DFT results

Formula & System & Theory & Remark & Result \\
\hline
fragmentation of an isolated HfCl₂(NH₂) molecule into HfCl₂⁻ and NH₂ upon electron attachment & - & r²SCAN-D4//ωB97X-D3(BJ) & not checked against measurements & thermodynamic threshold (T = 0 K) 3.41 eV \\
amorphous indium gallium oxide with an atomic In:Ga ratio of 2:1 & O atom (bonded to 2 In and 1 Ga; to 3 In and 1 Ga without the defect; 2.94 Å from the defect) at an O vacancy (charge +2; the missing O was bonded to 3 In and 1 Ga; nearest metals Ga at 2.1 Å, In at 2.4 Å, In at 2.6 Å, Ga at 3.2 Å and In at 3.3 Å) & LAK on r²SCAN geometries & such values missed their lab check; a learned potential made the glass & ¹⁷O C_Q 5.67 MHz \\
gaseous Fe(SiH3)(CO) & name: carbonyl(silyl)iron & ωB97M-V//ωB97X-D3(BJ) & not checked against measurements; a ground state's spin is unsure; spin-contaminated & adiabatic ionization energy 7.57 eV \\
reaction Ru(PhEt)(chd)* → Ru(PhEt)* + chd* on Ru(10-15) & PhEt: ethylbenzene, chd: 1,3-cyclohexadiene & harmonic transition-state theory on RPBE//rev-vdW-DF2 & - & log₁₀(k_−1/s⁻¹), reverse step, per site with θ = 1 for each reacting adsorbate, T = 300 °C -0.2; log10 of the fraction of gas-phase collisions with the surface that lead to reaction at 300 °C 0.0 \\
HfO₂ in the tetragonal P42/nmc structure with Sb replacing 18.8% of the cations, charge-balanced by vacancies on 4.69% of the O sites & stress-free, one quasi-random Hf26Sb6O61 cell & r²SCAN+rVV10 & the tetragonal cell is distorted, and is tetragonal only on average & effective coordination number (ECN) of Sb 3.8; mean bond length around Sb 2.084 Å; effective coordination number (ECN) of Hf 6.4; mean bond length around Hf 2.127 Å; effective coordination number (ECN) of O 3.1; mean bond length around O 2.124 Å \\
gaseous WO2(NH2)⁺ & cation of: amidodioxotungsten & ωB97M-V//ωB97X-D3(BJ) & - & spin multiplicity of the ground state 1 \\
gas-phase reaction GaCl2(hfac) → GaCl2 + hfac & hfac: hexafluoroacetylacetonato & CCSD(T)//PBE0-D3(BJ) & not checked against measurements & bond dissociation enthalpy at 298 K 436.6 kJ/mol \\
amorphous In-Ga-Zn oxide (In:Ga:Zn = 5:1:6) & In atom (neighbours O at 2.09, 2.10, 2.12, 2.15 and 2.28 Å; nearest metal Zn at 3.01 Å; 4.16 Å from the defect) at interstitial H (charge 0; as H on metal; nearest metals Zn at 1.8 Å, Zn at 1.9 Å, In at 2.1 Å, Zn at 2.1 Å and In at 3.2 Å) & HSE06 on r²SCAN geometries & a learned potential made the glass; the structure isn't a minimum in HSE06; this method's Ga and In couplings were 30 to 70% too small in two measured radicals; the isotropic part lacks core polarization; this form is never the stable one in HSE06 & isotropic ¹¹⁵In HFCC -59.0 MHz; A_min(¹¹⁵In) (hyperfine principal value of smallest magnitude) -51.1 MHz; ¹¹⁵In HFCC (intermediate-magnitude principal component) -62.2 MHz; A_max(¹¹⁵In) (hyperfine principal value of largest magnitude) -63.6 MHz \\